Calculated properties

[RPBE//r2SCAN+rVV10] bare Si(001)-(2×1) surface, biaxial strain +3.0%, reaction C (second layer) + Si (top layer) → C (top layer) + Si (second layer) (direct exchange between the top two layers; the two bonded atoms swap places directly, with no adatom or vacancy to help), 2.51 nm² cell (remark: not checked against measurements; a bare dimer is flat rather than buckled in some state; a structure isn't fully relaxed; its electronic state is in doubt; on this stretched face a flat dimer may be lower; the path was followed in a higher electronic state; the surface rearranged as it relaxed): activation barrier from an intermediate = 1.42 eV, activation energy of the reverse reaction starting from an intermediate = 1.94 eV
[r2SCAN with semicore states] melt-quenched amorphous InGaZnO4 (quench rate 3 K/ps), In atom (bonded to 5 O at 2.02 to 2.26 Å) (the lower in coupling of 2 such), defect-free, quenched sample 5 (remark: such values missed their lab check, which had only other elements; a learned potential made the glass; the sign means little, as η is near 1): C_Q (e²qQ/h) of ¹¹⁵In = -80 MHz
[CCSD(T)//PBE0-D3(BJ)] gas-phase reaction WO(NMe2)4 → W(O)H(NMe2)3 + MeN=CH2 (remark: not checked against measurements): ΔH(298 K) of reaction = 124.0 kJ mol⁻¹
[LAK on r2SCAN geometries] amorphous In-Ga-Zn oxide (In:Ga:Zn = 1:3:6), O atom (bonded to 3 Ga; 2.92 Å from the defect) at an O vacancy holding one H (charge +1; as H on metal; the missing O was bonded to 1 Ga and 3 Zn; nearest metals Ga at 1.7 Å, Zn at 2.1 Å, Zn at 2.4 Å, Zn at 2.8 Å and Zn at 3.3 Å) (remark: such values missed their lab check; a learned potential made the glass): C_Q (e²qQ/h) of ¹⁷O = 5.09 MHz
[rev-vdW-DF2] reaction Ir(EtCp)(chd)* + O* → Ir(cyclo[CH2CHCHCHCHCH])(EtCp)* + OH* on Ir(111), chd: 1,3-cyclohexadiene (remark: this method missed its lab check): activation barrier from reactants adsorbed at infinite separation = 1.29 eV
[PBEsol on HSE06 geometries] SiO2 on the polar faces of 4H-SiC (model 3), Si dangling bond (backed by three C) (charge 0; spin moment 1 μB; 0.7 Å into the 4H-SiC from the interface at the Si face (0001) of 4H-SiC; nearest its centre are Si at 0.0 Å, C at 1.9 Å and C at 1.9 Å) in a stack (remark: atoms' shifts narrowly missed their lab check; one small model of the interface): Si 2p ΔBE due to the defect (initial state, single atom, r = 0.0 Å from the defect centre) = 0.15 eV, average initial-state C 1s BE shift due to the defect for 3 atoms 1.9 Å from its center = 0.10 eV, average initial-state Si 2p BE shift due to the defect for 2 atoms 3.0 Å from its center = 0.01 eV, average initial-state Si 2p BE shift due to the defect for 5 atoms 3.1 Å from its center = 0.01 eV, Si 2p ΔBE due to the defect (initial state, single atom, r = 3.2 Å from the defect centre) = 0.01 eV, Si 2p ΔBE due to the defect (initial state, single atom, r = 3.3 Å from the defect centre) = 0.00 eV
[r2SCAN+SOC] ScAgGe in P-62m, r2SCAN structure: ballistic conductance per unit area across the (0001) plane = 0.120 ×10¹⁵ S/m², ballistic conductance per unit area across the (10-10) plane = 0.0550 ×10¹⁵ S/m², ballistic conductance per unit area across the (11-20) plane = 0.0539 ×10¹⁵ S/m², ballistic conductance per unit area across the (10-11) plane = 0.106 ×10¹⁵ S/m²
[r2SCAN + transition-state theory with r2SCAN vibrations] Al2Ti in Cmmm, stoichiometric crystal, with the a axis shorter than b (remark: this method missed its lab check on diffusion in compounds; uses lower magnetic states in which it wasn't relaxed; a lower path may exist): Ea of the formula-unit net-transport diffusivity (not tracer) at 300 °C, ∥ b = 3.88 eV, log10 Db of whole formula units (Db in cm²/s, net transport along b, not tracer) at 100 °C = -52.4, log10 Db of whole formula units (Db in cm²/s, net transport along b, not tracer) at 300 °C = -34.1, log10 Db of whole formula units (Db in cm²/s, net transport along b, not tracer) at 400 °C = -29.0, pre-exponential factor of the net-transport (non-tracer) diffusion coefficient of whole formula units along the b axis = 1 cm²/s, ΔV* of the net-transport diffusivity of whole formula units (not tracer), along b = 0.96 atomic volumes
[r²SCAN] baddeleyite (ZrO2), Zr vacancy, net spin 1 μB at charge -3 and 0 μB at charge -4 (remark: one charge is never the lowest (negative U); such values missed their lab check): effective phonon frequency ħΩ for charge state -3 in the -3/-4 configuration coordinate diagram = 34 meV, energy released on relaxing charge state -4 from the equilibrium geometry of charge state -3 to its own = 1.49 eV, mean number of phonons emitted (Huang–Rhys factor) on relaxing in charge state -4 from the charge -3 geometry = 36, effective phonon frequency ħΩ for charge state -4 in the -3/-4 configuration coordinate diagram = 37 meV, emission FWHM at 0 K for electron capture in charge state -3 = 0.63 eV
[r2SCAN+rVV10] 4-layer stack of H-MoTe2 in AbA BcB AbA BcB stacking, sites lettered from the bottom, anions in capitals, doped by two symmetric gates, carriers at 300 K, atoms held fixed (remark: not checked against measurements): fraction of the doped electrons in layer 3 from the bottom at n = 1×10¹³ cm⁻² = 0.35, fraction of the doped electrons in layer 4 from the bottom at n = 1×10¹³ cm⁻² = 0.16, fraction of the doped electrons in layer 1 from the bottom at n = 3×10¹³ cm⁻² = 0.32, fraction of the doped electrons in layer 2 from the bottom at n = 3×10¹³ cm⁻² = 0.18, fraction of the doped electrons in layer 3 from the bottom at n = 3×10¹³ cm⁻² = 0.25, fraction of the doped electrons in layer 4 from the bottom at n = 3×10¹³ cm⁻² = 0.25
[ωB97X-D3(BJ)] gaseous hfac, name: the neutral radical of the hexafluoroacetylacetonato ligand: Hirshfeld spin population per O atom = 0.23, lowest Hirshfeld spin population on one C atom that bears no H = -0.01, highest Hirshfeld spin population on one C atom that bears no H = 0.00, Hirshfeld spin population of the CH fragment = 0.57, Hirshfeld spin population per F atom = 0.00
[LAK on r2SCAN geometries] amorphous In-Ga-Zn-O (In:Ga:Zn = 3:1:2), O atom (bonded to 2 Ga and 1 Zn; 3.80 Å from the defect) at interstitial H (charge +1; as a hydroxyl; nearest metals In at 2.6 Å, In at 2.7 Å, Ga at 2.9 Å, In at 3.0 Å and Ga at 3.1 Å) (remark: such values missed their lab check; a learned potential made the glass): C_Q (e²qQ/h) of ¹⁷O = -4.75 MHz